Calculated properties

## ZnSnPAs (R3m, #160)
r²SCAN+D3(BJ)-ATM results
ΔHf: -0.2 eV/atom